Within r²SCAN, tetragonal Sr2Pd3GaGe4 (P-4m2) is found to have an interband ε_2 at 3 eV of 6.6 and an interband ε_2 at 5 eV of 7.9. tetragonal Mg2Rh5GeP2 (P4/mbm) was studied in r²SCAN, where its interband ε_2 at 3 eV equals 13 and its interband ε_2 at 5 eV equals 8.8. TaRhB2 (Pnma) was studied in r²SCAN, where its interband ε_2 at 0.5 eV equals 62, its interband ε_2 at 0.75 eV equals 57, its interband ε_2 at 1 eV equals 47, its interband ε_2 at 1.25 eV equals 32, its interband ε_2 at 1.5 eV equals 26 and its interband ε_2 at 2 eV equals 28. Within r²SCAN, Ca2Ni4PtAs3 (P-4m2) is found to have an interband ε_2 at 3 eV of 6.3 and an interband ε_2 at 5 eV of 7.2. Within r²SCAN, Ti3AgN (Cmcm) is found to have an interband ε_2 at 0.5 eV of 42, an interband ε_2 at 0.75 eV of 44, an interband ε_2 at 1 eV of 33, an interband ε_2 at 1.25 eV of 26, an interband ε_2 at 1.5 eV of 29 and an interband ε_2 at 2 eV of 19. cubic CaZn2In (Fm-3m) was studied in r²SCAN, where its interband ε_2 at 3 eV equals 13 and its interband ε_2 at 5 eV equals 4.6. orthorhombic Mg3Ga2Al2 (Immm) was studied in r²SCAN, where its interband ε_2 at 0.5 eV equals 119, its interband ε_2 at 0.75 eV equals 55, its interband ε_2 at 1 eV equals 46, its interband ε_2 at 1.25 eV equals 41, its interband ε_2 at 1.5 eV equals 39 and its interband ε_2 at 2 eV equals 26. tetragonal V4Ru4Rh5 (I4/m) was studied in r²SCAN, where its interband ε_2 at 0.5 eV equals 153, its interband ε_2 at 0.75 eV equals 94, its interband ε_2 at 1 eV equals 73, its interband ε_2 at 1.25 eV equals 64, its interband ε_2 at 1.5 eV equals 63 and its interband ε_2 at 2 eV equals 50. Within r²SCAN, RbAmO2 (P63/mmc) is found to have an interband ε_2 at 0.5 eV of 0.03, an interband ε_2 at 0.75 eV of 0.90, an interband ε_2 at 1 eV of 5.6, an interband ε_2 at 1.25 eV of 0.76, an interband ε_2 at 1.5 eV of 0.57 and an interband ε_2 at 2 eV of 0.98. Within r²SCAN, orthorhombic Cu5As2 (Ibam) is found to have an interband ε_2 at 3 eV of 17 and an interband ε_2 at 5 eV of 7.9. YAu6Ga2 (C2/m) was studied in r²SCAN, where its interband ε_2 at 0.5 eV equals 104, its interband ε_2 at 0.75 eV equals 51, its interband ε_2 at 1 eV equals 45, its interband ε_2 at 1.25 eV equals 37, its interband ε_2 at 1.5 eV equals 27 and its interband ε_2 at 2 eV equals 18. orthorhombic Y4CTe3 (Cmmm) was studied in r²SCAN+rVV10, where its interband ε_2 at 3 eV equals 5.1 and its interband ε_2 at 5 eV equals 11. Within r²SCAN, cubic NiIrZnGa (F-43m) is found to have an interband ε_2 at 0.5 eV of 46, an interband ε_2 at 0.75 eV of 31, an interband ε_2 at 1 eV of 22, an interband ε_2 at 1.25 eV of 18, an interband ε_2 at 1.5 eV of 17 and an interband ε_2 at 2 eV of 17. Within r²SCAN, tetragonal HfNb3Mo2 (P4/mmm) is found to have an interband ε_2 at 3 eV of 19 and an interband ε_2 at 5 eV of 18. Within r²SCAN, trigonal HfTiP2 (P-3m1) is found to have an interband ε_2 at 0.5 eV of 47, an interband ε_2 at 0.75 eV of 42, an interband ε_2 at 1 eV of 37, an interband ε_2 at 1.25 eV of 31, an interband ε_2 at 1.5 eV of 29 and an interband ε_2 at 2 eV of 17. tetragonal Ni2CuZn (I4/mmm) was studied in r²SCAN, where its interband ε_2 at 3 eV equals 11 and its interband ε_2 at 5 eV equals 8.7.